First-principles data

When Ti_Hf–Zr_Hf in ferroelectric orthorhombic hafnium oxide (charge +1, spin 1/2, about C1 symmetry, nucleus: Hf with 7 O at 2.03 to 2.26 Å, 2.26 Å from the atom with the most spin) is calculated with HSE06 (remark: hardly checked against measurements for such a metal; a lower, rearranged state exists; the electron may be partly the host's own; the isotropic part lacks core polarization), the isotropic ¹⁷⁷Hf hyperfine coupling a is -9.46 MHz and the axial ¹⁷⁷Hf hyperfine coupling b (A∥ = a + 2b) is 0.29 MHz.